indium gallium oxide (amorphous, 2 In per 1 Ga), O atom (bonded to 2 In and 1 Ga; 2.67 Å from the defect) at interstitial H (charge +1; as a hydroxyl; nearest metals Ga at 2.4 Å, In at 2.4 Å, Ga at 2.6 Å, Ga at 2.6 Å and In at 2.8 Å)
functional: LAK on r²SCAN geometries
remark: such values missed their lab check; a learned potential made the glass; includes a lasting rearrangement of the glass
¹⁷O QCC (C_Q): 3.74 MHz

amorphous InGaZnO4 with a low mass density of 5.24 g cm⁻³, O atom (bonded to 3 In; 3.39 Å from the defect) at an O vacancy (charge 0; the missing O was bonded to 3 In and 1 Zn; nearest metals In at 1.5 Å, In at 2.0 Å, Zn at 2.8 Å, In at 2.8 Å and In at 3.3 Å)
functional: r2SCAN
remark: such values missed their lab check; a learned potential made the glass
¹⁷O QCC (C_Q): 5.57 MHz
electric field gradient asymmetry parameter: 0.49

amorphous In-Ga-Zn-O (In:Ga:Zn = 1:2:1), O atom (bonded to 1 In, 1 Ga and 1 Zn; 3.49 Å from the defect) at interstitial H (charge -1; as a hydroxyl; nearest metals Ga at 2.5 Å, Ga at 2.6 Å, Zn at 2.6 Å, In at 2.8 Å and Ga at 2.8 Å)
functional: r2SCAN
remark: such values missed their lab check; a learned potential made the glass; it may ionize in a larger cell; metals trap two of the electrons, and in HSE06 such forms are almost never as stable as charge +1
¹⁷O QCC (C_Q): 5.35 MHz
electric field gradient asymmetry parameter: 0.16

amorphous-phase In2O3, O atom (of a hydroxyl; neighbours In at 2.24 Å (which has 6 O), In at 2.26 Å (6 O), In at 2.27 Å (6 O); H at 0.996 Å; 1.0 Å from the defect) at interstitial H (charge -1; as a hydroxyl; nearest metals In at 2.9 Å, In at 2.9 Å, In at 2.9 Å, In at 3.0 Å and In at 3.0 Å)
functional: LAK on r²SCAN geometries
remark: such values missed their lab check; a learned potential made the glass; it may ionize in a larger cell; metals trap two of the electrons, and in HSE06 such forms are almost never as stable as charge +1; includes a lasting rearrangement of the glass
¹⁷O QCC (C_Q): -5.11 MHz
electric field gradient asymmetry parameter: 0.15

indium gallium oxide (amorphous, 1 In per 1 Ga), O atom (bonded to 1 In and 2 Ga; 3.87 Å from the defect) at an O vacancy holding one H (charge +1; as H on metal; the missing O was bonded to 3 In; nearest metals In at 2.0 Å, In at 2.1 Å, In at 2.5 Å, Ga at 3.2 Å and In at 3.5 Å)
functional: HSE06 on r²SCAN geometries
remark: such values missed their lab check; a learned potential made the glass
¹⁷O QCC (C_Q): 4.39 MHz

amorphous In-Ga-Zn-O (In:Ga:Zn = 10:1:1), O atom (bonded to 3 In and 1 Zn; 3.28 Å from the defect) at interstitial H (charge +1; as a hydroxyl; nearest metals In at 2.5 Å, In at 2.6 Å, In at 2.7 Å, In at 2.9 Å and In at 3.1 Å)
functional: r2SCAN
remark: such values missed their lab check; a learned potential made the glass; includes a lasting rearrangement of the glass
¹⁷O QCC (C_Q): 3.09 MHz
electric field gradient asymmetry parameter: 0.40

amorphous In-Ga-Zn-O (In:Ga:Zn = 4:2:3), O atom (bonded to 2 In, 1 Ga and 1 Zn; 2.83 Å from the defect) at an O vacancy (charge +2; the missing O was bonded to 4 In; nearest metals In at 2.3 Å, In at 2.3 Å, In at 2.6 Å, In at 2.6 Å and In at 3.3 Å)
functional: r2SCAN
remark: such values missed their lab check; a learned potential made the glass; the sign means little, as η is near 1
¹⁷O QCC (C_Q): -3.14 MHz
electric field gradient asymmetry parameter: 0.94

indium gallium oxide (amorphous, 1 In per 5 Ga), O atom (bonded to 4 Ga; 3.03 Å from the defect) at interstitial H (charge +1; as a hydroxyl; nearest metals Ga at 2.3 Å, Ga at 2.6 Å, Ga at 2.6 Å, Ga at 2.7 Å and Ga at 2.9 Å)
functional: LAK on r²SCAN geometries
remark: such values missed their lab check; a learned potential made the glass
¹⁷O QCC (C_Q): -1.50 MHz

amorphous Ga-Zn oxide (Ga:Zn = 1:2), O atom (bonded to 1 Ga and 3 Zn at 1.84 to 2.20 Å), defect-free, quenched sample 1
functional: r2SCAN
remark: such values missed their lab check; a learned potential made the glass; the sign means little, as η is near 1
¹⁷O QCC (C_Q): -3.37 MHz
electric field gradient asymmetry parameter: 1

indium zinc oxide (amorphous, 1 In per 3 Zn), O atom (bonded to 2 In and 2 Zn; 3.41 Å from the defect) at an O vacancy (charge +2; the missing O was bonded to 4 In; nearest metals In at 2.2 Å, In at 2.5 Å, In at 2.6 Å, In at 2.6 Å and Zn at 2.9 Å)
functional: HSE06 on r²SCAN geometries
remark: such values missed their lab check; a learned potential made the glass
¹⁷O QCC (C_Q): -3.25 MHz

amorphous In-Ga-Zn-O (In:Ga:Zn = 3:1:2), O atom (bonded to 2 In and 1 Ga at 1.85 to 2.11 Å), defect-free, quenched sample 3
functional: r2SCAN
remark: such values missed their lab check; a learned potential made the glass
¹⁷O QCC (C_Q): 5.10 MHz
electric field gradient asymmetry parameter: 0.16

amorphous In-Ga-Zn oxide (In:Ga:Zn = 1:1:2), O atom (bonded to 1 In, 1 Ga and 1 Zn; 2.83 Å from the defect) at an O vacancy holding two H (charge 0; as two H on metals; the missing O was bonded to 1 In, 1 Ga and 2 Zn; nearest metals In at 1.9 Å, Zn at 2.4 Å, Zn at 2.4 Å, Ga at 2.7 Å and Zn at 3.4 Å)
functional: r2SCAN
remark: such values missed their lab check; a learned potential made the glass; includes a lasting rearrangement of the glass
¹⁷O QCC (C_Q): 5.01 MHz
electric field gradient asymmetry parameter: 0.07

amorphous In-Ga-Zn oxide (In:Ga:Zn = 1:3:2), O atom (bonded to 1 In, 1 Ga and 1 Zn; 3.26 Å from the defect) at an O vacancy (charge 0; the missing O was bonded to 1 In and 2 Ga; nearest metals Ga at 1.5 Å, Ga at 1.6 Å, In at 2.7 Å, Zn at 3.3 Å and In at 3.5 Å)
functional: LAK on r²SCAN geometries
remark: such values missed their lab check; a learned potential made the glass
¹⁷O QCC (C_Q): 4.54 MHz

indium zinc oxide (amorphous, 2 In per 1 Zn), O atom (bonded to 3 In and 1 Zn; 3.91 Å from the defect) at interstitial H (charge -1; as H on metal; nearest metals Zn at 1.7 Å, In at 1.8 Å, Zn at 3.0 Å, In at 3.2 Å and In at 3.3 Å)
functional: LAK on r²SCAN geometries
remark: such values missed their lab check; a learned potential made the glass; usually not the lowest form at this charge; the sign means little, as η is near 1
¹⁷O QCC (C_Q): 1.70 MHz

amorphous In-Ga-Zn-O (In:Ga:Zn = 3:1:1), O atom (bonded to 2 In and 1 Ga; 2.91 Å from the defect) at an O vacancy holding two H (charge 0; as two H on metals; the missing O was bonded to 2 In and 2 Zn; nearest metals Zn at 1.9 Å, In at 2.2 Å, Zn at 2.5 Å, In at 2.5 Å and Zn at 3.0 Å)
functional: HSE06 on r²SCAN geometries
remark: such values missed their lab check; a learned potential made the glass
¹⁷O QCC (C_Q): 2.61 MHz

amorphous In-Ga-Zn-O (In:Ga:Zn = 5:1:6), O atom (bonded to 2 In and 2 Zn; 2.91 Å from the defect) at interstitial H (charge -1; as H on metal; nearest metals Zn at 1.7 Å, Zn at 1.7 Å, Ga at 2.8 Å, Zn at 3.0 Å and In at 3.1 Å)
functional: HSE06 on r²SCAN geometries
remark: such values missed their lab check; a learned potential made the glass; usually not the lowest form at this charge
¹⁷O QCC (C_Q): 2.46 MHz

indium gallium oxide (amorphous, 3 In per 1 Ga), O atom (bonded to 3 In and 1 Ga; 2.52 Å from the defect) at interstitial H (charge -1; as a hydroxyl; nearest metals Ga at 2.5 Å, Ga at 2.5 Å, In at 2.5 Å, In at 2.6 Å and In at 2.7 Å)
functional: LAK on r²SCAN geometries
remark: such values missed their lab check; a learned potential made the glass; metals trap two of the electrons, and in HSE06 such forms are almost never as stable as charge +1
¹⁷O QCC (C_Q): -2.04 MHz

amorphous In-Ga-Zn oxide (In:Ga:Zn = 1:3:6), O atom (bonded to 4 Zn; to 1 Ga and 3 Zn without the defect; 2.65 Å from the defect) at an O vacancy (charge +2; the missing O was bonded to 1 Ga and 3 Zn; nearest metals Zn at 2.0 Å, Zn at 2.5 Å, Zn at 2.7 Å, Ga at 2.8 Å and Ga at 3.1 Å)
functional: r2SCAN
remark: such values missed their lab check; a learned potential made the glass; includes a lasting rearrangement of the glass
¹⁷O QCC (C_Q): -2.66 MHz
electric field gradient asymmetry parameter: 0.45

gallium zinc oxide (amorphous, 2 Ga per 1 Zn), O atom (bonded to 3 Ga at 1.83 to 1.90 Å), defect-free, quenched sample 1
functional: HSE06 on r²SCAN geometries
remark: such values missed their lab check; a learned potential made the glass
¹⁷O QCC (C_Q): 6.35 MHz

amorphous In-Ga-Zn-O (In:Ga:Zn = 1:1:4), O atom (bonded to 1 Ga and 2 Zn; 2.91 Å from the defect) at an O vacancy holding one H (charge -1; as H on metal; the missing O was bonded to 4 Zn; nearest metals Zn at 1.1 Å, Zn at 1.6 Å, Zn at 2.2 Å, Zn at 3.2 Å and Zn at 3.3 Å)
functional: HSE06 on r²SCAN geometries
remark: such values missed their lab check; a learned potential made the glass; metals trap two of the electrons, and in HSE06 such forms are almost never as stable as charge +1; includes a lasting rearrangement of the glass
¹⁷O QCC (C_Q): -4.97 MHz

indium zinc oxide (amorphous, 1 In per 1 Zn), O atom (bonded to 2 In and 1 Zn; 2.74 Å from the defect) at interstitial H (charge +1; as a hydroxyl; nearest metals Zn at 2.5 Å, Zn at 2.6 Å, Zn at 2.6 Å, Zn at 2.7 Å and Zn at 2.7 Å)
functional: LAK on r²SCAN geometries
remark: such values missed their lab check; a learned potential made the glass; the structure isn't a minimum in HSE06; includes a lasting rearrangement of the glass
¹⁷O QCC (C_Q): 4.33 MHz

amorphous In-Ga-Zn oxide (In:Ga:Zn = 3:2:1), O atom (neighbours Zn at 1.99 Å (which has 4 O), In at 2.16 Å (5 O), In at 2.17 Å (6 O), In at 2.46 Å (3 O); 2.4 Å from the defect) at an O vacancy (charge 0; the missing O was bonded to 3 In and 1 Ga; nearest metals In at 1.4 Å, Ga at 2.1 Å, In at 2.3 Å, In at 2.6 Å and Zn at 3.3 Å)
functional: r2SCAN
remark: such values missed their lab check; a learned potential made the glass; it may ionize in a larger cell; the sign means little, as η is near 1
¹⁷O QCC (C_Q): -2.19 MHz
electric field gradient asymmetry parameter: 0.97

amorphous In-Ga-Zn-O (In:Ga:Zn = 4:1:1), O atom (bonded to 3 In and 1 Ga; 2.89 Å from the defect) at interstitial H (charge -1; as a hydroxyl; nearest metals In at 2.4 Å, Zn at 2.5 Å, In at 2.5 Å, In at 2.8 Å and In at 2.9 Å)
functional: r2SCAN
remark: such values missed their lab check; a learned potential made the glass; metals trap two of the electrons, and in HSE06 such forms are almost never as stable as charge +1; includes a lasting rearrangement of the glass
¹⁷O QCC (C_Q): 1.74 MHz
electric field gradient asymmetry parameter: 0.41

amorphous In-Ga-Zn-O (In:Ga:Zn = 2:2:1), O atom (bonded to 1 In and 2 Ga; 3.22 Å from the defect) at interstitial H (charge +1; as a hydroxyl; nearest metals Ga at 2.3 Å, Zn at 2.5 Å, Zn at 2.9 Å, In at 3.0 Å and In at 3.1 Å)
functional: r2SCAN
remark: such values missed their lab check; a learned potential made the glass
¹⁷O QCC (C_Q): -4.04 MHz
electric field gradient asymmetry parameter: 0.89

gallium zinc oxide (amorphous, 5 Ga per 1 Zn), O atom (bonded to 3 Ga; 3.69 Å from the defect) at an O vacancy (charge +2; the missing O was bonded to 2 Ga and 2 Zn; nearest metals Ga at 2.2 Å, Ga at 2.4 Å, Zn at 2.5 Å, Zn at 2.7 Å and Ga at 3.0 Å)
functional: LAK on r²SCAN geometries
remark: such values missed their lab check; a learned potential made the glass; includes a lasting rearrangement of the glass
¹⁷O QCC (C_Q): -4.16 MHz

amorphous In-Zn oxide (In:Zn = 5:1), O atom (bonded to 4 In at 2.11 to 2.41 Å), defect-free, quenched sample 1
functional: HSE06 on r²SCAN geometries
remark: such values missed their lab check; a learned potential made the glass
¹⁷O QCC (C_Q): 3.06 MHz

gallium zinc oxide (amorphous, 1 Ga per 1 Zn), O atom (bonded to 1 Ga and 3 Zn; 3.01 Å from the defect) at interstitial H (charge -1; as H on metal; nearest metals Ga at 1.6 Å, Zn at 2.4 Å, Ga at 3.0 Å, Ga at 3.2 Å and Zn at 3.3 Å)
functional: r2SCAN
remark: such values missed their lab check; a learned potential made the glass; usually not the lowest form at this charge
¹⁷O QCC (C_Q): 3.18 MHz
electric field gradient asymmetry parameter: 0.85